Simulation summary

gaseous Rh(MeCp)(C2H4)2⁺, doublet, cation of: bis(ethylene)(methylcyclopentadienyl)rhodium
functional: ωB97X-D3(BJ)
Hirshfeld spin population on each ethylene ligand: 0.09